r2SCAN meta-GGA run on AgAu₂Pd₃ (Cmmm) finished: electric field gradient Vzz at Ag = -0.67 ×10²¹ V/m², ηQ(Ag) = 0.22
r2SCAN meta-GGA run on Ag₂BiF₆ (C2/m) finished: electric field gradient Vzz at Ag = -8.00 ×10²¹ V/m², ηQ(Ag) = 0.54, electric field gradient Vzz at Bi = -11.3 ×10²¹ V/m², ηQ(Bi) = 0.15, absolute value of eQV_zz/h at the bismuth nucleus = 115 MHz, highest-frequency Bi NQR line = 19.2 MHz
r2SCAN+rVV10 run on Cs3CdI5 (Pnma) finished: electric field gradient Vzz at Cd = 2.45 ×10²¹ V/m², ηQ(Cd) = 0.80
r2SCAN+U run on Br₆CsHgU (P3̄1c) finished: electric field gradient Vzz at Cs = 2.40 ×10²¹ V/m², ηQ(Cs) = 0.00, absolute value of eQV_zz/h at the cesium nucleus = 0.199 MHz, highest-frequency Cs NQR line = 0.043 MHz, electric field gradient Vzz at Br = 11.9 ×10²¹ V/m², ηQ(Br) = 0.34
r2SCAN meta-GGA run on Ca₂MgZn₉ (R3̄m) finished: electric field gradient Vzz at Ca = 0.25 ×10²¹ V/m², ηQ(Ca) = 0.00, absolute value of eQV_zz/h at the calcium nucleus = 0.247 MHz, highest-frequency Ca NQR line = 0.053 MHz, electric field gradient Vzz at Mg = 0.17 ×10²¹ V/m², ηQ(Mg) = 0.00
r2SCAN+rVV10 run on CaCsInSe₃ (Cmcm) finished: electric field gradient Vzz at Cs = 3.90 ×10²¹ V/m², ηQ(Cs) = 0.23, absolute value of eQV_zz/h at the cesium nucleus = 0.323 MHz, highest-frequency Cs NQR line = 0.069 MHz, electric field gradient Vzz at Ca = 1.51 ×10²¹ V/m², ηQ(Ca) = 0.10
r2SCAN meta-GGA run on PrCo2In (Pmma) finished: electric field gradient Vzz at In = 2.74 ×10²¹ V/m², ηQ(In) = 0.65, absolute value of eQV_zz/h at the indium nucleus = 51.1 MHz, highest-frequency In NQR line = 8.22 MHz
r2SCAN meta-GGA run on Al₁₃Cr₄Si₄ (F4̄3m) finished: electric field gradient Vzz at Cr = -2.31 ×10²¹ V/m², ηQ(Cr) = 0.00, absolute value of eQV_zz/h at the chromium nucleus = 8.38 MHz, highest-frequency Cr NQR line = 4.19 MHz, electric field gradient Vzz at Si = -6.47 ×10²¹ V/m², ηQ(Si) = 0.00
r2SCAN meta-GGA run on AcBaF₈Rb₂ (I4̄m2) finished: electric field gradient Vzz at Ba = -5.66 ×10²¹ V/m², ηQ(Ba) = 0.00, absolute value of eQV_zz/h at the barium nucleus = 32.3 MHz, highest-frequency Ba NQR line = 16.1 MHz, electric field gradient Vzz at Ac = -8.48 ×10²¹ V/m², ηQ(Ac) = 0.00
r2SCAN meta-GGA run on C₂MnY (P6₃/mmc) finished: electric field gradient Vzz at Y = -1.11 ×10²¹ V/m², ηQ(Y) = 0.00, electric field gradient Vzz at Mn = -1.45 ×10²¹ V/m², ηQ(Mn) = 0.00, absolute value of eQV_zz/h at the manganese nucleus = 11.6 MHz, highest-frequency Mn NQR line = 3.47 MHz
r2SCAN meta-GGA run on CoY (Pnma) finished: electric field gradient Vzz at Y = -7.66 ×10²¹ V/m², ηQ(Y) = 0.34, electric field gradient Vzz at Co = -3.84 ×10²¹ V/m², ηQ(Co) = 0.17, absolute value of eQV_zz/h at the cobalt nucleus = 39.0 MHz, highest-frequency Co NQR line = 8.34 MHz
r2SCAN+rVV10 run on BrN₂Sr₄ (R3̄m) finished: electric field gradient Vzz at N = 0.97 ×10²¹ V/m², ηQ(N) = 0.00, absolute value of eQV_zz/h at the nitrogen nucleus = 0.479 MHz, highest-frequency N NQR line = 0.359 MHz, electric field gradient Vzz at Br = 7.33 ×10²¹ V/m², ηQ(Br) = 0.00
r2SCAN+rVV10 run on FrCuCm₂S₄ (Cmcm) finished: electric field gradient Vzz at Fr = -13.9 ×10²¹ V/m², ηQ(Fr) = 0.94, electric field gradient Vzz at Cu = -2.92 ×10²¹ V/m², ηQ(Cu) = 0.22, absolute value of eQV_zz/h at the copper nucleus = 15.5 MHz, highest-frequency Cu NQR line = 7.83 MHz
r2SCAN meta-GGA run on NaO₄RbRu (P2₁/m) finished: electric field gradient Vzz at Rb = -4.29 ×10²¹ V/m², ηQ(Rb) = 0.20, absolute value of eQV_zz/h at the rubidium nucleus = 13.8 MHz, highest-frequency Rb NQR line = 6.97 MHz, electric field gradient Vzz at Na = 0.52 ×10²¹ V/m², ηQ(Na) = 0.85
r2SCAN meta-GGA run on Ga₃Mn₄V₂ (P3̄m1) finished: electric field gradient Vzz at V = 1.56 ×10²¹ V/m², ηQ(V) = 0.00, absolute value of eQV_zz/h at the vanadium nucleus = 1.96 MHz, highest-frequency V NQR line = 0.421 MHz
r2SCAN meta-GGA run on AuV (C2/m) finished: electric field gradient Vzz at V = 2.70 ×10²¹ V/m², ηQ(V) = 0.28, absolute value of eQV_zz/h at the vanadium nucleus = 3.40 MHz, highest-frequency V NQR line = 0.722 MHz